Task: estimate the DFT (r2SCAN) result for a (11-22)-oriented ThFe4Co surface (P-6m2, hexagonal).
Answer: workfunction 3.68 eV

Q: What does DFT-PBEsol give for the (100) surface of Ti4N5 (I4/m)?
A: The γ_surf is 1.52 J/m^2.

Task: estimate the r2SCAN+rVV10 result for a neutral In vacancy in ScInS3 (Cmc21, orthorhombic).
Answer: vacancy-induced change in total magnetic moment 1 μB

Task: estimate the hybrid DFT (HSE06) result for caesium magnesium fluoride (Pm-3m, cubic).
Answer: calculated band-gap energy 9.09 eV